We ran r²SCAN+rVV10 on tetragonal PbTeTh (I4/mmm, No. 139) and found that its density is 10.34 g/cm³, its energy above competing phases is -93 meV/atom, its cohesive energy is 5.03 eV/atom and its states at Fermi level is 0.25 per eV per atom.

When rhombohedral CdCs2K2P2 (R-3m, No. 166) is calculated with DFT-HSE06, the calculated least direct gap is 1.75 eV.

We ran DFT-r2SCAN on trigonal BaP3Zr2 (P-3m1, No. 164) and found that its volume is 22.5 Å³/atom.

We ran r²SCAN+rVV10, from the Fermi surface on monoclinic Ac3Au4Ba (Pm, No. 6) and found that its mean plasma frequency is 3.00 eV.

When tetragonal NbNi6Te2 (I4mm, No. 107) is calculated with r²SCAN, for the best-conducting or the mean polarisation (remark: above a zero of ε1 at 0.60 eV that is too damped to count), the energy of the lowest plasmon for the best-conducting or the mean polarisation is 17.26 eV.

When L12 Au3Cu is calculated with DFT-r2SCAN, the density is 16.78 g/cm³, the energy above competing phases is 16 meV/atom and the states at Fermi level is 0.25 per eV per atom.

We ran DFT-HSE06 on tetragonal BrCdF2Tl (P4mm, No. 99) and found that its calculated least direct gap is 4.22 eV.

We ran DFT-r2SCAN on tetragonal OsPTh (P4/nmm, No. 129) and found that its formation energy is -0.80 eV/atom.